[TASK] wolframite-type indium orthovanadate, Fe_V, 1 in 4: total magnetic moment per cell = 2.996 μ_B, maximum atom-resolved spin moment = 2.715 μ_B
[DFT (r2SCAN)] CsNa2As (Pmmn, orthorhombic), Cd_Na, 1 in 16 (remark: doubtful: the moment doesn't fit the electron count, so bands are partly filled on this k-mesh): total magnetic moment per cell = 0.750 μ_B, maximum atom-resolved spin moment = 0.101 μ_B
[hybrid DFT (HSE06)] YMnPt6 (P4/mmm, tetragonal), neutral V_Pt (next to 2 Mn, 8 Pt and 2 Y), 32-atom cell (remark: doubtful): total magnetic moment per cell = 20.36 μ_B
[r²SCAN-L] TiCoPtAl (R3m, rhombohedral), neutral Pt_Co, 32-atom cell (remark: doubtful: the moment doesn't fit the electron count, so bands are partly filled on this k-mesh): total magnetic moment per cell = 0.701 μ_B, maximum atom-resolved spin moment = 1.469 μ_B
[mBEEF] Sr2AgO2Br (R-3m, rhombohedral), Cd_Ag, 1 in 4: total magnetic moment per cell = 0.999 μ_B, maximum atom-resolved spin moment = 0.153 μ_B
[DFT (r2SCAN)] beta-Si3N4 (P63/m), Nb substituting for Si, 1 in 18: total magnetic moment per cell = 1 μ_B
[mBJ] ordered Mg0.875Zn0.125O (R-3m, rhombohedral), In_Mg (site 2 of 4), 14.3% In (remark: doubtful): total magnetic moment per cell = 0.220 μ_B, maximum atom-resolved spin moment = 0.079 μ_B
[r²SCAN+D3(BJ)] BaZrAs2O8 (P-3, trigonal), Ge_As, 1 in 6: total magnetic moment per cell = 1 μ_B, maximum atom-resolved spin moment = 0.520 μ_B
[DFT (r2SCAN)] Ti2VO6 (P4_2/mnm, tetragonal), neutral v_V, 36-atom cell (remark: doubtful): total magnetic moment per cell = 0.000 μ_B, maximum atom-resolved spin moment = 0.000 μ_B
[DFT (r2SCAN)] Ca2YAgSe4 (P2/m, monoclinic), Br_Se (next to 2 Ag, 3 Ca and 1 Y), 1 in 16 (remark: doubtful: the moment doesn't fit the electron count, so bands are partly filled on this k-mesh): total magnetic moment per cell = 0.536 μ_B, maximum atom-resolved spin moment = 0.055 μ_B
[DFT (PBEsol)] rubidium hexafluorohafnate(IV) (P-3m1, trigonal), Ca_Rb, 1 in 6 (remark: doubtful): total magnetic moment per cell = 0.924 μ_B
[DFT (PBEsol)] D022 titanium trialuminide, Mn_Ti, 1 in 9 (remark: doubtful): total magnetic moment per cell = 1.713 μ_B
[DFT (PBEsol)] Ga2Al5As2Sb5 (R3m, rhombohedral), neutral As_Ga (next to 4 Sb), 42-atom cell (remark: doubtful: it relaxed to a cell whose proportions differ from the given one's by over 8%): total magnetic moment per cell = 0.079 μ_B, maximum atom-resolved spin moment = 0.006 μ_B
[AK13] MnGa2S2Se2 (P1, triclinic), Hg_Ga (site 2 of 2), 1 in 10: total magnetic moment per cell = 24 μ_B, maximum atom-resolved spin moment = 4.474 μ_B
[r²SCAN+D3(BJ)] SrBi2Al2O7 (R32, rhombohedral), neutral V_Bi, 48-atom cell: total magnetic moment per cell = 3 μ_B, maximum atom-resolved spin moment = 0.735 μ_B
[DFT (PBEsol)] monoclinic wolframite scandium orthoniobate, Ba_Sc, 1 in 4: total magnetic moment per cell = 0.999 μ_B, maximum atom-resolved spin moment = 0.155 μ_B